DFT results

Q: What does r²SCAN give for digallium trisulfide in P6₁22?
A: The mean electron mass is 0.30 m_e.

Q: What does r²SCAN give for Y₄MgIr in F4̄3m?
A: The electrons per atom (filled shells, Y 4d) is 2.1, the band centre from the Fermi level (filled shells, Y 4d) is -1.48 eV, the electrons per atom (filled shells, Ir 5d) is 8.1 and the band centre from the Fermi level (filled shells, Ir 5d) is -2.78 eV.

Q: What does HSE give for NaPb₂IO₆ in P2₁/c?
A: The computed least direct gap is 4.43 eV, the computed band gap with spin-orbit coupling is 4.03 eV and the computed least direct gap with spin-orbit coupling is 4.11 eV.

Q: What does r²SCAN+rVV10 shifted to the HSE06 gap give for K₄ICl₃ in Cmmm?
A: The refractive index at 589 nm (along a) is 1.63, the refractive index at 589 nm (along b) is 1.62 and the refractive index at 589 nm (along c) is 1.63.

Q: What does r²SCAN give for MgPtAl₅ in P4/mmm?
A: The field gradient Vzz (Mg) is 0.78 ×10²¹ V/m², the field gradient's asymmetry (Mg) is 0.00, the quadrupole coupling size (Mg) is 3.77 MHz and the highest NQR line (Mg) is 1.13 MHz.

Q: What does r²SCAN give for Ca2HfTaN4 in P2/m?
A: The interband ε2 (0.5 eV) is 1.2, the interband ε2 (0.75 eV) is 0.69, the interband ε2 (1 eV) is 2.2, the interband ε2 (1.25 eV) is 1.1, the interband ε2 (1.5 eV) is 0.66 and the interband ε2 (2 eV) is 0.58.

Q: What does r²SCAN+U give for MgTi₂₃O₄₀ in Cm?
A: The electron mass (along b) is 42 m_e.

Task: estimate the r²SCAN result for SrPdCuGe₂ in I4̄m2.
Answer: bulk modulus 84 GPa

Q: What does r²SCAN give for Sr2PtSn3 in Fmmm?
A: The volume is 30.0 Å³/atom.

Q: What does r²SCAN give for RhCu₂Au in P4/mmm?
A: The sizes of spin moments (with spin-orbit coupling, Rh) is 0.59 μB.

Q: What does r²SCAN give for Pb2AlUS6 in P21/c?
A: The net moment is 0.00 μB/atom.

Task: estimate the r²SCAN result for HfTiCu in P4/mmm.
Answer: mean interband ε2 from 800 to 2500 nm 40

Q: What does r²SCAN give for MnAl₅ in Pmma?
A: The states at the Fermi level per eV per atom of its element (Mn 3d) is 0.72 and the states at the Fermi level per eV per atom of its element (Al 3p) is 0.19.

Q: What does r²SCAN give for Co₂RhGa₄ in I4/mmm?
A: The colour CIELAB (L*) is 77, the colour CIELAB (a*) is 1, the colour CIELAB (b*) is 3 and the colour CIELAB (C*) is 3.

Q: What does r²SCAN+U give for TlCuF₅ in C2/c?
A: The electrons per atom (filled shells, F 2p) is 5.6 and the band centre from the valence band top (filled shells, F 2p) is -2.77 eV.

Task: estimate the r²SCAN+rVV10 result for C₁₁H₁₀Cl₄N₂Pd in P1̄.
Answer: energy above hull 242 meV/atom, cohesive energy 4.72 eV/atom and density 2.08 g/cm³